1. Sr4Ca3Pd2 [C2/m, no. 12]: r²SCAN volume 38 A^3/atom